Calculated properties

molecular N2 trapped interstitially in an amorphous In/Ga/Zn oxide, In:Ga:Zn = 1:1:2, E_F = E_CBM, with respect to N2(g), site bordering a void, geometry at charge 0: N2 molecule, both N atoms without metal bonds
functional: HISS
remark: a learned potential made the glass; not checked against measurements; without dispersion; one site in one model
formation energy of the defect in the 0 charge state: 0.46 eV

elementary step CHNH2* + * → NH2* + CH* on Pt(111)
functional: RPBE//rev-vdW-DF2
remark: not checked against measurements
ΔE_r (each adsorbed species calculated separately): -0.04 eV

gas-phase dissociative ionization e⁻ + SiH2(OiPr) → SiH(OiPr)⁺ + H + 2 e⁻
functional: CCSD(T)//ωB97X-D3(BJ)
remark: not checked against measurements
thermochemical threshold E_th(0 K): 10.53 eV

D022-TiGa3 in I4/mmm, tetragonal, r²SCAN geometry
functional: LAK + Boltzmann transport with a constant mean free path
remark: the same calculation in r2SCAN missed its lab check
n_H(295 K) from the magnitude of the mean Hall coefficient: 2.81 ×10²² cm⁻³
Hall mobility at 295 K normalized to a 1 nm mean free path: 1.55 cm² V⁻¹ s⁻¹

reaction Mo(C2H4)(CO)2(g) + e⁻ → Mo(CO)2(g) + C2H4⁺(g) + 2e⁻
functional: r2SCAN-D4//ωB97X-D3(BJ)
remark: not checked against measurements; a ground state's spin is unsure
thermochemical threshold E_th(0 K): 12.16 eV

loss of one O atom from adsorbed HCOOH to the Mo(110) surface, leaving CHOH* and O*, at an oxygen precoverage of 6.2 atoms per nm², supercell area of 1.12 nm²
functional: harmonic transition-state theory on optB88-vdW//rev-vdW-DF2
remark: the same calculation in rev-vdW-DF2 missed its lab check on clean surfaces' barriers; the barrier may be too high, as the path starts above the reactants' lowest state
log10 of the site-normalized backward rate constant in s⁻¹ at unit coverages, 300 °C: 0.4

gaseous CoCl2(NMe3)⁻, anion of: dichloro(trimethylamine)cobalt
functional: ωB97M-V//ωB97X-D3(BJ)
ground state multiplicity M: 3

low-density amorphous InGaZnO4 (4.75 g/cm³), Ga atom (bonded to 4 O; 3.47 Å from the defect) at interstitial H (charge +1; as a hydroxyl; nearest metals Zn at 2.4 Å, Ga at 2.5 Å, Ga at 2.6 Å, In at 2.8 Å and In at 3.0 Å)
functional: LAK on r2SCAN geometries
remark: such values missed their lab check; a learned potential made the glass; includes a lasting rearrangement of the glass
⁷¹Ga C_Q: 14.4 MHz

gaseous Be(OH)2, name: dihydroxoberyllium
functional: B2GP-PLYP-D3(BJ)//ωB97X-D3(BJ)
remark: not checked against measurements
ionization energy without geometry relaxation: 11.95 eV
adiabatic IP: 11.53 eV

the gas-phase ligand exchange TaI5 + SiH3N(CH3)2 → Ta(N(CH3)2)I4 + SiH3I
functional: ωB97M-V//ωB97X-D3(BJ)
remark: not checked against measurements
H(TS) − H(separated reactants) at 298 K on the singlet (S = 0) surface: 30.2 kJ/mol

clean silicon (001) 2×1 surface under an equibiaxial in-plane strain of −1.5%, reaction As (second layer) + Si (top layer) → As (top layer) + Si (second layer) (direct exchange between the top two layers; the two bonded atoms swap places directly, with no adatom or vacancy to help), 2.29 nm² supercell
functional: RPBE//r2SCAN+rVV10
remark: not checked against measurements
Δ_rE: -0.95 eV

LaPdPb in P-62m, r2SCAN structure
functional: r²SCAN
ρ₀λ product along a (constant mean free path approximation): 60.8 ×10⁻¹⁶ Ω m²
c-axis ρ₀λ figure of merit in the constant-mean-free-path approximation: 25.1 ×10⁻¹⁶ Ω m²
resistivity-mean free path product ρλ in the constant-λ approximation (from the orientationally averaged conductivity): 41.2 ×10⁻¹⁶ Ω m²

O(2×2)/Ru(0001) surface with hcp-site O at 1/4 ML coverage, intact adsorbed pyridine, surface coverage 0.99 nm⁻²
functional: r2SCAN on r2SCAN+rVV10 geometries
work function of the adsorbate-covered surface: 3.83 eV

monoclinic HfO2 in P21/c, interstitial N, net spin 0 μB at charge +1 and 1 μB at charge 0, in a metastable form at charge 0
functional: DD-r2SCAN
remark: depends on the cell's size
trap level E_t − E_v (+/0): 6.07 eV
trap depth E_c − E_t (+/0): 0.51 eV

pristine (0001) facet of α-phase Al2O3, N atom (in C2H6N; bonded to 2 C, and to Al of the surface) of reacted SiMe2(NMe2)2 (split into C4H12NSi (on Al and O) and C2H6N (on Al)), surface coverage 0.73 nm⁻²
functional: r2SCAN+rVV10
remark: other products may be lower
d_min(N–C): 1.44 Å
maximum N–C bond length: 1.45 Å
length of the N-Al bond to the substrate: 1.82 Å
height relative to the topmost heavy atom of the surface before adsorption: 2.4 Å

gas-phase dissociative electron attachment e⁻ + Ru(allyl)(CO) → Ru(CO)⁻ + allyl
functional: ωB97M-V//ωB97X-D3(BJ)
remark: not checked against measurements
thermochemical threshold E_th(0 K): 1.93 eV

amorphous oxide with a metal composition of In:Ga:Zn = 2:3:1, O atom (neighbours Ga at 1.82 Å (which has 4 O), In at 2.10 Å (6 O), In at 2.17 Å (3 O); 2.78 Å from the defect) at an O vacancy holding one H (charge 0; as H on metal; the missing O was bonded to 2 Ga and 1 Zn; nearest metals Zn at 2.1 Å, In at 2.1 Å, In at 2.5 Å, Ga at 3.2 Å and Ga at 3.6 Å)
functional: r²SCAN
remark: a learned potential made the glass; this form is never the stable one in HSE06
N_s↑ − N_s↓ in the atom's PAW sphere: 0.007 electrons
α minus β p-electron population in the atom's PAW sphere: 0.050 electrons

two-atom system of uncharged He and Ag in free space, different orbitals for different spins, lowest state found
functional: scalar-relativistic r2SCAN
net number of unpaired electrons at 0.7 Å: 1
net number of unpaired electrons at 0.8 Å: 1
net number of unpaired electrons at 0.9 Å: 1
net number of unpaired electrons at 1 Å: 1
net number of unpaired electrons at 1.1 Å: 1
net number of unpaired electrons at 1.2 Å: 1

RhAl (CsCl prototype), Σ3 (112)[1-10] symmetric tilt grain boundary, P on Rh site, area per solute atom of 0.87 nm²
functional: GGA-PBEsol
remark: not checked against measurements
solute binding energy at the most stable site relative to a substitutional site in bulk RhAl, negative if bound: -1.24 eV

amorphous Si3N4 surface with 4.3 NH2 nm⁻² and 4.3 NH nm⁻², reaction Ru(dmbd)(CO)3 → Ru(dmbd)(CO)2* + CO (Ru(dmbd)(CO)3 = tricarbonyl(2,3-dimethylbutadiene)ruthenium) at a full inhibitor layer of acetylacetone (enol) (bound by Hacac + NH2* → C5H7O2* + NH3; 3.4 per nm²), 1.16 nm² supercell, gas pressure 10 Pa
functional: transition-state theory on r2SCAN+rVV10
remark: not checked against measurements; a structure isn't fully relaxed; from a constrained structure, not a true saddle; its edge-sharing tetrahedra may be unusually reactive; one patch of a glass that a learned potential made; the final products' energy is unknown; the slab has a lower form; with estimated vibrations
log₁₀ of the net reaction rate per surface site (s⁻¹) at 150 °C, side reactions ignored: -85.7
log₁₀ of the net reaction rate per surface site (s⁻¹) at 250 °C, side reactions ignored: -69.4
log₁₀ of the net reaction rate per surface site (s⁻¹) at 350 °C, side reactions ignored: -58.3

gaseous Mo(dmae), name: (2-dimethylaminoethoxo)molybdenum
functional: binary-encounter-Bethe (BEB) theory on Hartree-Fock orbitals with an ωB97M-V threshold
remark: not checked against measurements; Hartree-Fock's electronic state may differ from DFT's
total electron-impact ionization cross section at the peak: 19.2 Å²
peak position of the electron-impact ionization cross section: 75 eV

the gas-phase reaction InEt2(hmds) + HF → InEtF(hmds) + C2H6, hmds: bis(trimethylsilyl)amido
functional: ωB97M(2)//PBE0-D3(BJ)
remark: not checked against measurements
enthalpy of reaction at 298 K: -108.7 kJ/mol

the aqueous cleavage of the Si-H bond of SiH(SiH3)2-H (a cluster model of silicon) by OH⁻, 6 further explicit waters, etchant at 1 mol/L, associative path
functional: ωB97M-V/SMD//B3LYP-D4
remark: this method missed its lab check
Gibbs energy of activation at 25 °C taken as the largest increase from the reactants or any preceding minimum: 69.2 kJ/mol
decadic logarithm of the Eyring–Polanyi rate per bond in s⁻¹ at 25 °C with etchant at 1 mol dm⁻³: 0.7
decimal logarithm of the second-order Eyring rate coefficient per bond in dm³ mol⁻¹ s⁻¹ at 25 °C and infinite dilution: 0.7

zinc-blende Ge0.5Si0.5, Ca on the Si site (CaSi), ordered structure, charge state -2, off-center Ca, free-carrier scattering neglected, defect concentration 1 × 10²⁰ cm⁻³
functional: r2SCAN + T-matrix and Boltzmann transport
remark: this method missed its lab check on dopants that give free carriers; the real, disordered material conducts heat much less well
mean phonon-defect scattering rate τ⁻¹ at 0.5 THz from the mass perturbation V_M alone: 0.00026 ns⁻¹
mean phonon-defect scattering rate τ⁻¹ at 1 THz from the mass perturbation V_M alone: 0.0045 ns⁻¹
mean phonon-defect scattering rate τ⁻¹ at 1.5 THz from the mass perturbation V_M alone: 0.027 ns⁻¹
mean phonon-defect scattering rate τ⁻¹ at 2 THz from the mass perturbation V_M alone: 0.12 ns⁻¹
mean phonon-defect scattering rate τ⁻¹ at 3 THz from the mass perturbation V_M alone: 1.5 ns⁻¹
mean phonon-defect scattering rate τ⁻¹ at 4 THz from the mass perturbation V_M alone: 1.2 ns⁻¹

the gas-phase dissociative electron attachment e⁻ + Si(SiH3) → Si⁻ + SiH3
functional: ωB97M-V//ωB97X-D3(BJ)
remark: not checked against measurements
thermochemical threshold E_th(0 K): 1.26 eV

the gas-phase dissociative electron attachment e⁻ + Rh(CO)(PH3) → Rh(CO)⁻ + PH3
functional: B2GP-PLYP-D3(BJ)//ωB97X-D3(BJ)
remark: not checked against measurements
thermochemical threshold E_th(0 K): -0.05 eV

a free-standing (001) film of 6 cation layers cut from brookite (Pbca) TiO2, indexed on a 9.2 × 5.4 × 5.1 Å cell, with 1 × (O replaced by 2 F) on each face per 50 Å² cell
functional: r2SCAN+rVV10
remark: not checked against measurements
cation Bader charge averaged over cation layer 1 on both sides (layer 1 = outermost): 2.31 e
cation Bader charge averaged over cation layer 2 on both sides (layer 1 = outermost): 2.34 e
cation Bader charge averaged over cation layer 3 on both sides (layer 1 = outermost): 2.35 e

reaction [Co(NH3)(H2O)5]³⁺ ⇌ [Co(NH3)(OH)(H2O)4]²⁺ + H⁺ in aqueous solution
functional: LC-ωPBE-D3(BJ)/SMD//B3LYP-D4 with no outer waters and a literature proton hydration energy
remark: the same calculation in ωB97M-V/SMD missed its lab check; the method's mean absolute error on like measurements is 4.1 log units
pKa value at 25 °C: -3.7

F⁻-induced Si–Si bond scission in the silicon model cluster Si(SiH3)2(OH)–SiH3 in water, 1 further explicit water, etchant at 1 mol/L, associative path
functional: PBE0-D3(BJ)/SMD//B3LYP-D4
remark: this method missed its lab check; with so few waters the separated reactants lie too high, so the etchant seems too reactive
Gibbs energy change ΔG for forming the prereaction complex from the separated reactants at 25 °C: -15.0 kJ/mol
Gibbs free energy change at 25 °C from the separated reactants to transition state 1 (Si-F bond-forming step): 10.3 kJ/mol
ΔG for forming the first intermediate, an adduct, from the separate reactants at 25 °C: 7.6 kJ/mol
G_rel of the second TS (Si–Si bond rupture, 25 °C, zero at the isolated reactants): 27.2 kJ/mol
G(INT2) − G(separated reactants) at 25 °C (bond broken, new group on the center): 20.1 kJ/mol
free energy of the product complex with respect to the isolated reactants at 25 °C: -60.8 kJ/mol

gaseous AlH2(OSiMe3), name: dihydrido(trimethylsiloxo)aluminium
functional: ωB97M-V//ωB97X-D3(BJ)
Al 3p contribution to the orbital occupied by the extra electron at the optimized anion geometry: 69 %
Al 3s contribution to the orbital occupied by the extra electron at the optimized anion geometry: 14 %
H 1s contribution to the orbital occupied by the extra electron at the optimized anion geometry: 8 %
fraction of the relaxed anion's excess-electron orbital outside the occupied free-atom shells: 5 %
r.m.s. radius of the attached electron's orbital in the geometry-optimised anion: 2.2 Å

inward diffusion of O at the Al-terminated Al3Ta(110) surface, 1.4 O atoms/nm², from its most stable site on the surface to that up to 2.15 Å deep
functional: r2SCAN+rVV10 on rescaled rev-vdW-DF2 geometries
remark: not checked against measurements
overall ΔE‡ (no ZPE correction): 2.92 eV

a-SiN:H with 20 at.% H (Si44N62H26 model), reaction Si-N + H2 → Si-H + H-N of one molecule with one Si-N bond, avg. over 3 typical bond sites
functional: rev-vdW-DF2 on r2SCAN+rVV10 geometries
remark: barely checked against measurements; the glass is a bond-switching model; probably about 0.2 eV too low, to judge by coupled cluster on molecules; at some sites the attacked bond doesn't fully break
relative TS energy ΔE_TS (w.r.t. the gas-phase reactant and guest-free glass): 2.52 eV
activation energy relative to the molecule's lowest-energy state next to the bond: 2.29 eV